## rutile GeO2 in #136, Cd incorporated on the Ge sublattice (Cd_Ge), charge -1, spin 1/2, about D2h symmetry, nucleus: Ge with 6 O at 1.87 to 1.91 Å, 5.76 Å from the atom with the most spin, mean of 2 alike
PBEsol on HSE06 geometries results
remark: the sign means little, as η is near 1
e²qQ/h of ⁷³Ge: -17.9 MHz

## vacancy-compensated, anion-doped Pca2₁ Hf0.5Zr0.5O2 with N on 3.12% of anion sites and 1.56% of O sites empty, (001) film, 0% epitaxial strain, one Hf16Zr16O61N2 SQS supercell
PBEsol results
remark: not checked against measurements
calculated bandgap (counting any defect levels): 3.30 eV

## surface-fluorinated bixbyite Y2O3(111) (3.1 F_br/nm²), S atom (in C2H5S; bonded to C, and to 3 Y of the surface) of reacted EtSH (split into C2H5S (on Y) and H (on O)), at a coverage of 0.52/nm²
PBEsol ΔSCF on r2SCAN+rVV10 geometries results
remark: its lab check passed, but had no case like this; other products may be lower
S 2p3/2 binding energy (referenced to the vacuum level of the adsorbate-free surface, calibrated to one measured line): 166.26 eV

## reaction Ru(Me-amd)2(CO)2* → Ru(Me-amd)(CO)2* + Me-amd* on Ru(10-15) precovered with 5.9 O per nm², 1.69 nm² cell, Me-amd: N,N'-dimethylacetamidinate
harmonic transition-state theory on RPBE//rev-vdW-DF2 results
remark: the layer rearranges into a higher form than its reference, and a lower one may exist; the search may have missed a lower arrangement of the layer; may be too fast, as any rise to the separated fragments isn't counted; the reactant is unbound in this method, so this means little
log10 k_f(200 °C) in s⁻¹: 12.4
log10 k_f(300 °C) in s⁻¹: 12.5
log10 k_f(400 °C) in s⁻¹: 12.5